formula, space group, system, functional, remark, result
monoclinic Ni₅CoRh₄, "C2/m, no. 12", -, DFT (r2SCAN), -, minimum atomic pair distance r_min 2.516 Å
monoclinic ordered PtSe₁.₅S₀.₅, "C2/m, no. 12", -, MS-PBEl, doubtful: it includes the strain energy of another functional's geometry, formation energy from the elements -0.30 eV per atom
(112̄0)-oriented rhombohedral CuSrBaGe surface, "R3m, no. 160", 6.5 Å film, EV93, -, D(E) averaged from about 0.2 eV below to about 0.2 eV above EF 0.635 states/eV per atom
Co3NiP4, Pm, -, DFT (r2SCAN), -, D(E) averaged from about 0.4 eV below to about 0.4 eV above EF 0.513 states/eV per atom
KNa2Pb2Cl8, P-1, -, PET-MAD-S 1.6 (machine-learned potential), -, VRH shear modulus G 5.87 GPa; Young's modulus E in the Hill approximation 14.74 GPa; highest Γ-point phonon frequency of the simulation cell 201.8 cm⁻¹; alloy formation enthalpy from the P1̄ parent compounds K₃Pb₂Cl₈ and Na₃Pb₂Cl₈ 15.36 meV per atom; ν_VRH 0.255; polycrystalline P-wave velocity 2.341 km/s
rhombohedral Sn₂Pd₃Sc₂, "R3m, no. 160", "neutral Sc vacancy (V(Sc)) (11-fold site), 28-atom cell, from the pure elements", hybrid DFT (HSE06), doubtful: it includes the strain energy of another functional's geometry, formation energy E_f 3.37 eV
tetragonal RhMo₂Ta₃, "P4/mmm, no. 123", -, DFT (r2SCAN), -, mean atomic volume 16.5 Å³/atom
monoclinic SnSi₁₀C, "Pm, no. 6", "neutral Si vacancy (V(Si)) (site 7 of 10), 48-atom cell, from the pure elements", hybrid DFT (HSE06), doubtful: it includes the strain energy of another functional's geometry, formation energy E_f 4.16 eV
(0001)-oriented hexagonal SnNi₃ surface, "P6₃/mmc, no. 194", 6.3 Å film, DFT (r2SCAN), -, mean nearest-neighbour distance 2.532 Å; slab thickness d between the centres of the outermost atoms 4.537 Å; minimum atomic pair distance r_min 2.505 Å
(110)-oriented orthorhombic In₄PdLa surface, "Cmcm, no. 63", 8.8 Å film, HISS, -, D(E) averaged from about 0.2 eV below to about 0.2 eV above EF 0.522 states/eV per atom
(101̄1)-oriented rhombohedral Mo₆V surface, "R3̄m, no. 166", 3.7 Å film, DFT-LDA, -, workfunction 4.45 eV
trigonal Al₂Ta₃Zr₃C₄, "P3m1, no. 156", "substitutional Sn on the Al site (Sn(Al)) (next to 6 Al, 3 Ta and 3 Zr), 1 in 6", DFT (PBEsol), -, D(E) averaged from about 0.4 eV below to about 0.4 eV above EF 0.309 states/eV per atom
tetragonal Ag₂BeGeS₄, "I4̄, no. 82", -, DFT (PBEsol), -, bulk modulus B 76 GPa
tetragonal Au₂RhY, "P4/mmm, no. 123", "substitutional Hf on the Y site (Hf(Y)), 1 in 8", DFT (PBEsol), -, substitution energy E_sub 0.59 eV
monoclinic Ge₇S₂Se₂Te₃, "Cm, no. 8", "neutral antisite Ge on the Te sublattice (Ge(Te)) (site 2 of 3), 56-atom cell", DFT (PBEsol), -, average outward displacement of the defect's nearest neighbors -0.247 Å; max. displacement of host atoms 0.326 Å
tetragonal Al₂Ti, "I4₁/amd, no. 141", "substitutional Ni on the Al site (Ni(Al)) (next to 8 Al and 4 Ti), 1 in 16", SOGGA, -, substitution energy E_sub -0.08 eV
tetragonal NiMn₅S₈, "I4̄m2, no. 119", "substitutional Zn on the Mn site (Zn(Mn)) (4-fold site), 1 in 10", optPBE-vdW, -, D(E) averaged from about 0.4 eV below to about 0.4 eV above EF 0.526 states/eV per atom; net spin magnetic moment per cell 15 μB; maximum atom-resolved spin moment 3.285 μB
(100)-oriented tetragonal AlGa₂MgCa surface, "I4̄m2, no. 119", 10.6 Å film, MS0, doubtful: it includes the strain energy of another functional's geometry, surface energy σ 1.02 J m-2
cubic InPdPtSc, "F4̄3m, no. 216", "substitutional Ge on the In site (Ge(In)), 1 in 8", DFT (r2SCAN), -, lattice parameter along the a axis 6.516 Å; ⟨d⟩ from the doped site to its 8 NNs 2.739 Å; volume change per atom -0.945 %
Zr₃O, -, "film with its surfaces parallel to the (112̄0) planes, about 11 Å thick", MVS, -, workfunction 3.36 eV
InHBr, C2/m, "(001) surface, 13.4 Å film", hybrid DFT (HSE06), doubtful: it includes the strain energy of another functional's geometry, surface energy σ 0.05 J m-2
(110)-oriented tetragonal ordered Ba₀.₅Sr₁.₅Zn surface, "P4mm, no. 99", 11.1 Å film, HISS, -, theoretical electronic band gap 0.00 eV
BaSrAl4O8, P-31m, -, DFT (r2SCAN), -, lattice parameter along the a axis 5.270 Å; c 7.904 Å
orthorhombic Pd₂B, "Pnnm, no. 58", -, DFT (PBEsol), -, D(E) averaged from about 0.2 eV below to about 0.2 eV above EF 0.274 states/eV per atom